Calculated properties

an O vacancy with 2 N in place of 2 O beside it near the interface of orthorhombic Hf0.5Zr0.5O2(100) on amorphous SiO2, 0.7 Å into the orthorhombic Hf0.5Zr0.5O2 from interface 1
functional: HSE06 hybrid DFT
remark: one site in one model; a metastable level; involves a charge at which two N have bonded as N2 or its anion; includes a wider rearrangement of the stack; its depth differs with its charge; this method missed its lab check
ε(+6/+5) above the valence band of orthorhombic-phase Hf0.5Zr0.5O2: 1.79 eV